- Ni₂Al₃ in P-3m1, (10-10) surface, D513 structure, 17.3 Å slab, cut between atomic planes 1.16 Å apart, with Al outermost on one side and Ni and Al on the other, reconstructed in a cell of 6.30 × 6.30 Å at 101°, on the side cut with Ni and Al outermost, for the outermost Al atom: r²SCAN q_Bader 1.21 e, shortest Al-Ni interatomic distance 2.317 Å
- aluminum(III) oxide (Al₂O₃) in R-3c, (10-11) surface, corundum-type structure, 15.7 Å slab, with a stepped cut in a cell of 5.13 × 8.46 Å at 95°, for the outermost O atom: r²SCAN q_Bader -1.63 e, shortest O-Al interatomic distance 1.689 Å
- indium monoantimonide (InSb) in F-43m, (111) surface, 18.9 Å slab with stepped termination, surface cell a = 9.27 Å, b = 9.27 Å, γ = 60°, one of its two surfaces, Sb site at depth 0.03 Å from the outermost atom: r²SCAN (remark: may depend on the slab's thickness) q_Bader -0.36 e, shortest Sb-In interatomic distance 2.799 Å
- gallium monophosphide (GaP) in F-43m, (111) surface, step-cut slab, t = 18.9 Å, 2D cell parameters 7.71 Å, 7.71 Å and 60°, Ga atom nearest the vacuum on one side: r²SCAN (remark: may depend on the slab's thickness) QTAIM charge (lower of the 2 different values it takes) 0.77 e, q_Bader (higher of 2 distinct values) 0.78 e, shorter of the 2 distinct Ga–P nearest-neighbour distances 2.289 Å, nearest-neighbor Ga–P distance (larger of 2 distinct values) 2.404 Å